formula	case	functional	remark	E<sub>B</sub>(Cu 2p3/2) (E<sub>F</sub> = 0, calibrated to one experimental line) [eV]	XPS chemical shift of Cu 2p3/2 from the substrate component [eV]
bare Cu(111) surface	surface Cu atom (bonded to 9 Cu, and to Zn of the adsorbate; level with the adsorbate-free surface's top heavy atom; one of 3 alike) beside reacted ZnEt2 (split into C2H5Zn (on Cu) and C2H5 (on Cu)), areal coverage of 0.67 per square nanometer	PBEsol ΔSCF on r²SCAN+rVV10 geometries	its lab check passed, but had no case like this; other products may be lower	932.75	-0.06